Computed values

V_O defect in the interface region of a-Al2O3 on a-In3GaZn2O8, 1.4 Å from interface 2 in a-Al2O3, coordinated by 3 Al by DFT-HSE06 (remark: one site in one model; shallow levels aren't counted; a nearby site is lower; a lower state of another sort isn't counted; includes a wider rearrangement of the stack; a lower structure may be missing) -> thermodynamically stable charge state for all Fermi levels in the gap of amorphous In3GaZn2O8 2 e